Calculated properties

compound & space group & case & method & remark & ΔE$_{f}$ [eV atom⁻¹] & expt. \\
\hline
Ca$_{2}$NbO$_{6}$Sc & #123 & - & MS2 & doubtful: it includes the strain energy of another functional's geometry & -3.07 & - \\
NaAgGaAlO4 & C2 & - & SevenNet-l3i5 (machine-learned potential) & - & -1.88 & - \\
Ba$_{2}$HfO$_{6}$Ta & #123 & - & r²SCAN & - & -3.44 & - \\
HfIr$_{2}$Mg$_{2}$TiZn$_{2}$ & #115 & - & PBEsol & - & -0.44 & - \\
KGaSe2 & I-42d & - & vdW-DF3-opt1 & - & -0.92 & - \\
Ba4Mg3Cu & P4/mmm & - & PET-OMAD-S (machine-learned potential) & - & 0.02 & - \\
WO2Br2 & P4/mmm & - & mBEEF & - & -1.54 & WO2Br2 (phase not stated): formation enthalpy -170.3 kcal/mol (298 K) \\
MnO$_{4}$Pd & #12 & - & rev-vdW-DF2 & - & -1.13 & - \\
GeS$_{2}$SnTe$_{2}$ & #164 & - & r2SCAN+D3(BJ) & - & -0.23 & - \\
BaSrCl4 & P4/mmm & - & GAM & - & -2.47 & - \\
GeN$_{8}$PbSi$_{4}$ & #82 & - & HSE06 & doubtful: two programs disagree under PBEsol & -0.52 & - \\
BiGeLiSe$_{3}$ & #156 & ordered P3m1 structure with 50% unlike-atom pairs & BLYP & - & -0.56 & - \\
Ca$_{10}$N$_{4}$S$_{3}$Se & #1 & - & TM & doubtful: it includes the strain energy of another functional's geometry & -1.38 & - \\
AgCuN$_{4}$P$_{2}$ & #82 & - & MACE-MPA-0 (machine-learned potential) & - & -0.11 & - \\
CrO$_{12}$W$_{3}$ & #8 & - & PBEsol & - & -2.03 & - \\
Sr2LiCuP2 & Pmm2 & - & SCAN+rVV10 & doubtful: it includes the strain energy of another functional's geometry & -0.99 & - \\
TiRh4Zn2Ge & P4/mmm & - & PET-MAD-S 1.6 (machine-learned potential) & - & -0.71 & - \\
UCo2 & Fd-3m & - & PBEsol & - & -0.25 & - \\
GaInPSb & #156 & - & PBEsol & - & -0.16 & - \\
AuBiCs$_{3}$Rb$_{2}$Sb & #160 & - & PBEsol+D3 & doubtful: it includes the strain energy of another functional's geometry & -0.42 & - \\
CaLi & #221 & - & HSE06 & - & 0.01 & - \\
B$_{2}$Fe$_{3}$In$_{2}$ & #65 & - & PBEsol & - & -0.05 & - \\
Ba$_{2}$O$_{6}$ScV & #225 & - & PBE+U & - & -3.22 & - \\
AuCu$_{2}$Hf$_{2}$In$_{2}$Ni & #115 & - & optPBE-vdW & - & -0.28 & - \\